Calculated properties

formula & space group & method & Drude plasma frequency [eV] & r.m.s. Fermi speed [×10⁵ m/s] & λ × ρ0 [×10⁻¹⁶ Ω m²] & minimum plasma energy ħω_p [eV] & largest principal plasma frequency [eV] & electrical resistivity times electron mean free path (ρ·λ) for transport along the best axis [×10⁻¹⁶ Ω m²] \\
\hline
Ba5Ag4Zn & P4/mmm & DFT-r2SCAN & 3.70 & 4.42 & 17.3 & 3.61 & 3.87 & 16.2 \\
Hf2PbC & P6_3/mmc & DFT-r2SCAN & 5.35 & 7.29 & 13.2 & 3.01 & 6.20 & 9.94 \\
FrZn3F9 & P6/mmm & DFT-r2SCAN & 2.63 & 3.19 & 23.2 & 2.39 & 3.05 & 17.3 \\
CaZn2Ga2 & I4/mmm & DFT-r2SCAN & 6.84 & 10.2 & 11.0 & 6.15 & 7.16 & 10.1 \\